Simulation summary

formula & case & theory & remark & result \\
\hline
In2O3 (amorphous) & O atom (bonded to 4 In; 2.46 Å from the defect) at interstitial H (charge -1; as a hydroxyl; nearest metals In at 2.6 Å, In at 2.7 Å, In at 2.8 Å, In at 2.8 Å and In at 2.9 Å) & DFT-r2SCAN & not checked against measurements; a learned potential made the glass; metals trap two of the electrons, and in HSE06 such forms are almost never as stable as charge +1; includes a lasting rearrangement of the glass; without the cell's charged background, about 0.2 eV higher per unit of positive charge; with the core hole its sign may differ & initial-state O 1s binding-energy shift (relative to its element's mean in the defect-free film) -0.03 eV; initial-state O 1s binding-energy shift (relative to the same atom without the defect) 0.01 eV \\
gallium nitride & pair made of a F substitutional on N and a missing Ga atom (F_N–v_Ga), lowest formation energy configuration for each q & DFT-HSE06 & not checked against measurements & transition level above valence band (0/-1) 1.56 eV; pressure coefficient of the transition level's height above the valence band (0/-1) -1 meV/GPa; pressure coefficient of the transition level's depth below the conduction band (0/-1) 39 meV/GPa \\